First-principles data

crystal & space group & case & method & max. long-lived d moment (PM state) [Bohr magnetons] & maximum short-time (τ = 0) d-shell moment [Bohr magnetons] & quasiparticle mass renormalization \\
\hline
RhCo7 & Fm-3m & +4.5% biaxial strain in the (001) plane & PBEsol+DMFT & 1.017 & 1.692 & 2.538 \\